Calculated properties

compound & case & method & remark & result \\
\hline
AlN(0001), with three F for every four top Al atoms & surface Al atom (bonded to 3 N and F; 1.8 Å below the adsorbate-free surface's top heavy atom) beside intact adsorbed AlMe2Cl, coverage 1.00 per nm² & r2SCAN on r2SCAN+rVV10 geometries & the slab has an unscreened polarization field; at best metastable, as a reacted form is lower; a bond of the surface opens & Bader charge of Al (ground state) 2.43 e; Bader charge of Al (with the core hole, counting its charge) 2.69 e \\
bare Ir(111) slab & Al atom (bonded to H and 2 C) of intact adsorbed AlHMe2, coverage 0.98 per nm² & r2SCAN on r2SCAN+rVV10 geometries & at best metastable, as a reacted form is lower; a charge-transfer final state, so the main line may lie higher & Bader charge of Al (with the core hole, counting its charge) 1.88 e; adsorbate's gain of Bader electrons with the core hole (which overstates the charge transfer) 0.76 \\
hydroxylated (0001)-oriented α-Al$_2$O$_3$ slab with 5.1 singly coordinated and 5.1 bridging OH groups per nm² & surface Al atom (bonded to 3 O, and to Cl of the adsorbate; 1.7 Å below the adsorbate-free surface's top heavy atom) beside reacted SiMe3Cl (split into C3H9Si (on O) and Cl (on Al)), coverage 0.73 per nm² & r2SCAN on r2SCAN+rVV10 geometries & other products may be lower & Bader charge of Al (ground state) 2.46 e; Bader charge of Al (with the core hole, counting its charge) 2.88 e \\
α-cristobalite SiO2(101) with 4.9 NH2 per nm² & Al atom (in C4H10AlO; bonded to O and C, and to 2 N of the surface) of the adsorbed product of the step N-H* + AlMe2(OiPr) → N-AlMe(OiPr)* + CH4, coverage 0.61 per nm² & r2SCAN on r2SCAN+rVV10 geometries & one of several forms of this termination; the surface is metastable, as it has a lower form; the product may have lower forms & Bader charge of Al (ground state) 2.40 e; Bader charge of Al (with the core hole, counting its charge) 2.68 e; adsorbate's gain of Bader electrons with the core hole (which overstates the charge transfer) 0.32 \\